| Crystal | Symmetry | System | Method | Result |
|---|---|---|---|---|
| monoclinic C2MgN2S2 | P2_1/c, monoclinic | - | r²SCAN | hole mass (harmonic mean over directions) 2.214 m_e |
| tetragonal CaMgS2 | P4/mmm, tetragonal | (001)-plane biaxial strain: +3.6% | LDA | energy relative to the unstrained cell 23.47 meV/atom; mean in-plane stress, positive in tension 5.063 GPa |
| Ti3ZnC2 | P63/mmc | - | MS-B86bl | density of states within about 0.4 eV of the Fermi level 0.463 states/eV per atom |
| orthorhombic Ca2ZnO3 | Immm, orthorhombic | - | r2SCAN+rVV10 | energy of formation -2.59 eV per atom |